Simulation summary

crystal  symmetry  theory  work function [eV]
Hf$_{3}$O(01$\bar{1}$2) surface  R$\bar{3}$c  r2SCAN  3.75